{"formula": "ordered Ga0.25Al0.75N", "sg": "P3m1, trigonal", "xc": "G0W0+BSE", "589 nm refractive index with excitonic contributions included": 2.180}
{"formula": "rubidium hexafluororuthenate(V) (RbRuF6)", "sg": "R-3m, rhombohedral", "xc": "SCAN", "magnetization M [μB/atom]": 0.38}
{"formula": "ordered P2Se0.25S0.75", "sg": "P1, triclinic", "xc": "HSE06+D3(BJ)", "calculated band gap [eV]": 0.72}
{"formula": "ordered CsMg0.5Cd0.5As0.25P0.75", "sg": "Fmm2, orthorhombic", "xc": "DFT (PBEsol)", "mean atomic volume [A^3/atom]": 28.8}
{"formula": "HfS", "sg": "P63/mmc", "xc": "AM05+SOC", "density of electronic states g(E) within roughly 0.2 eV on either side of the Fermi level [states/eV per atom]": 0.272, "mean Fermi velocity ⟨vF⟩ [10⁵ m/s]": 4.729}
{"formula": "ordered LaSn0.25Ge0.75", "sg": "Cm, monoclinic", "case": "-1% (010) biaxial strain", "xc": "PET-OMat-S (machine-learned potential)", "mean atomic volume [A^3/atom]": 28.2}
{"formula": "CsLiS", "sg": "R-3m, rhombohedral", "xc": "PET-OMAD-S (machine-learned potential)", "mean atomic volume [A^3/atom]": 31.4}
{"formula": "HfTi2InC", "sg": "P4/mmm", "xc": "SOGGA", "min. optical phonon freq. at Γ (imag. as negative) [cm⁻¹]": 121.8}
{"formula": "Sr2PdPtAg2Ge4", "sg": "C222, orthorhombic", "xc": "AM05", "remark": "doubtful: it includes the strain energy of another functional's geometry", "heat of formation [eV atom⁻¹]": -0.52}
{"formula": "Hg4SSeTe2", "sg": "Amm2", "xc": "DFT (PBEsol)", "heat of formation [eV atom⁻¹]": -0.15}
{"formula": "WPt2Cu", "sg": "Pmmm, orthorhombic", "xc": "PET-OMat-S (machine-learned potential)", "B0 [GPa]": 236}
{"formula": "Cd3GeI8", "sg": "R-3m, rhombohedral", "case": "+1% biaxial (0001) strain at constant perpendicular cell length", "xc": "HISS", "calculated direct band gap [eV]": 3.528}
{"formula": "Sr4Sb2O", "sg": "I4mm", "xc": "DFT (r2SCAN)", "calculated direct band gap [eV]": 1.475}
{"formula": "PdAgCu", "sg": "P3m1, trigonal", "xc": "SevenNet-l3i5 (machine-learned potential)", "mean atomic volume [A^3/atom]": 15.1}
{"formula": "ordered Ti2Ni2InSb0.5P0.5", "sg": "I-4, tetragonal", "xc": "DFT (r2SCAN)", "remark": "without LO-TO splitting", "maximum zone-center phonon frequency (no LO-TO splitting) [cm⁻¹]": 314}
{"formula": "InGaSb", "sg": "P6_3/mmc, hexagonal", "xc": "SevenNet-l3i5 (machine-learned potential)", "c44 [GPa]": 3.01, "maximum zone-centre vibrational frequency of the computational cell [cm⁻¹]": 95.22, "Poisson's ratio νH in the Hill approximation": 0.469, "longitudinal sound velocity vl (polycrystalline) [km s⁻¹]": 2.603, "S-wave velocity of the polycrystalline material [km s⁻¹]": 0.634, "θD^el [K]": 72.77}